Simulation summary

optB88-vdW//rev-vdW-DF2 run on cyclo[C(CCH)CCCHCH]* → CHCC(C)CHCHC* on Ir(211) (remark: the same calculation in rev-vdW-DF2 missed its lab check) finished: transition-state energy relative to the adsorbed reactant = 0.88 eV
RPBE//rev-vdW-DF2 run on surface decomposition of CHCHN* to C2H2* + N* on the Si termination of NiSi2(111) (remark: the surface itself rearranges) finished: transition-state energy relative to the adsorbed reactant = 1.93 eV
RPBE//rev-vdW-DF2 run on the reaction HCOO* → CO2* + H* on Cu(111) finished: transition-state energy relative to the adsorbed reactant = 0.97 eV
rev-vdW-DF2 run on CH2NH2* dissociation to CH2* + NH2* on RuAl(100)-Al (remark: this method missed its lab check; a stray imaginary mode, so a lower structure may lie near) finished: transition-state energy relative to the adsorbed reactant = 1.43 eV
r2SCAN+rVV10//rev-vdW-DF2 run on BO* dissociation to B* and O* on the Mo(110) surface (remark: the same calculation in rev-vdW-DF2 missed its lab check) finished: transition-state energy relative to the adsorbed reactant = 1.07 eV
RPBE//rev-vdW-DF2 run on the reaction CH3N* → CH2N* + H* on Rh(111) finished: transition-state energy relative to the adsorbed reactant = 1.09 eV
rev-vdW-DF2 run on the reaction Al(N(CH3)2)2Br* → Al(N(CH3)2)Br* + N(CH3)2* on Al-terminated γ-TiAl(110) (remark: this method missed its lab check) finished: transition-state energy relative to the adsorbed reactant = 0.80 eV, ETS − E(gas-phase reactant) = -2.07 eV
optB88-vdW//rev-vdW-DF2 run on bond-breaking step that turns adsorbed SiFI into adsorbed SiF plus iodine adatom on Ni/Si-terminated NiSi(111) (remark: the same calculation in rev-vdW-DF2 missed its lab check; the surface itself rearranges; an adsorbate has partly split; the saddle has no imaginary mode on a rigid slab; the saddle is mainly another motion than the bond's breaking) finished: transition-state energy relative to the adsorbed reactant = 0.17 eV
optB88-vdW//rev-vdW-DF2 run on the reaction AlH2F* → AlHF* + H* on Al/Co-terminated CoAl(110) (remark: the same calculation in rev-vdW-DF2 missed its lab check) finished: transition-state energy relative to the adsorbed reactant = 0.01 eV, ETS − E(gas-phase reactant) = -3.24 eV
optB88-vdW//rev-vdW-DF2 run on cyclo[CCH(O)CH2CH2CCHCH2CH]* → CCHCH2CHCCH2CH2CHO* on Ru(0001) (remark: the same calculation in rev-vdW-DF2 missed its lab check) finished: transition-state energy relative to the adsorbed reactant = 0.48 eV
RPBE//rev-vdW-DF2 run on surface decomposition of CH3NHC* to CH2NHC* + H* on the Si termination of CoSi2(111) finished: transition-state energy relative to the adsorbed reactant = 1.78 eV
optB88-vdW//rev-vdW-DF2 run on the reaction Al(CH3)3Cl* → Al(CH3)2Cl* + CH3* on Al-terminated Al3Ti(110) (remark: the same calculation in rev-vdW-DF2 missed its lab check) finished: transition-state energy relative to the adsorbed reactant = 0.32 eV
RPBE//rev-vdW-DF2 run on cleavage of cyclo[CH(SiCl2)CHCHCHCH]* into C5H5* and SiCl2* on the Si-terminated (021) facet of C49-phase TiSi2 (cell edges a < c < b) finished: transition-state energy relative to the adsorbed reactant = 0.75 eV
optB88-vdW//rev-vdW-DF2 run on the reaction Pt(MeCp)* → Pt(cyclo[C(CH2)CHCHCHCH])* + H* on Si-terminated PtSi(011) (axes b < a < c) (remark: the same calculation in rev-vdW-DF2 missed its lab check) finished: transition-state energy relative to the adsorbed reactant = 0.61 eV
optB88-vdW//rev-vdW-DF2 run on reaction NiCp2* → Ni(Cp)* + (Cp)* on Ni-terminated δ-Ni2Si(100) (axes b < a < c) (remark: the same calculation in rev-vdW-DF2 missed its lab check; DFT didn't follow the whole path; the saddle is mainly another motion than the bond's breaking) finished: transition-state energy relative to the adsorbed reactant = 0.72 eV, ETS − E(gas-phase reactant) = -0.96 eV
r2SCAN+rVV10//rev-vdW-DF2 run on reaction Nb(Cp)* → Nb(cyclo[CCHCHCHCH])* + H* on Si-terminated NbSi2(10-12) (remark: the same calculation in rev-vdW-DF2 missed its lab check; the barrier may be too low, as DFT didn't follow the whole path) finished: transition-state energy relative to the adsorbed reactant = 1.67 eV
RPBE//rev-vdW-DF2 run on surface decomposition of SiCl4* to SiCl3* + Cl* on the Si termination of Mo5Si3(110) (remark: the reactant is unbound in this method, so this means little) finished: transition-state energy relative to the adsorbed reactant = 0.86 eV
rev-vdW-DF2 run on dissociation step *CHC(O)CHCO → *OCCHCO + *CH on the (0001) facet of Co (remark: this method missed its lab check) finished: transition-state energy relative to the adsorbed reactant = 0.33 eV
rev-vdW-DF2 run on CH3NH* -> CH3N* + H* on RhSi(011) with the MnP structure, Si-terminated, in the b < a < c setting (remark: this method missed its lab check) finished: transition-state energy relative to the adsorbed reactant = 1.65 eV
optB88-vdW//rev-vdW-DF2 run on bond-breaking step that turns adsorbed PH3 into adsorbed PH2 plus hydrogen adatom on Al/Ir-terminated IrAl(110) (remark: the same calculation in rev-vdW-DF2 missed its lab check) finished: transition-state energy relative to the adsorbed reactant = 0.41 eV, ETS − E(gas-phase reactant) = -1.32 eV
RPBE//rev-vdW-DF2 run on *CCHCHCO → *CCCHCO + *H over W(110) finished: transition-state energy relative to the adsorbed reactant = 1.16 eV
optB88-vdW//rev-vdW-DF2 run on the reaction CH2C* → CH2* + C* on N-terminated ε-TaN(10-11) (remark: the same calculation in rev-vdW-DF2 missed its lab check) finished: transition-state energy relative to the adsorbed reactant = 1.96 eV
rev-vdW-DF2 run on the reaction SiH3Cl* → SiH3* + Cl* on Ru/Si-terminated CsCl-type RuSi(110) (remark: this method missed its lab check; the saddle has no imaginary mode on a rigid slab; it probably has a faster way to split) finished: transition-state energy relative to the adsorbed reactant = 0.80 eV, ETS − E(gas-phase reactant) = -0.89 eV
RPBE//rev-vdW-DF2 run on the reaction (CH3)2NNH2* → CH3N(CH2)NH2* + H* on Mo/N-terminated β-Mo2N(001) finished: transition-state energy relative to the adsorbed reactant = 0.80 eV, ETS − E(gas-phase reactant) = 0.27 eV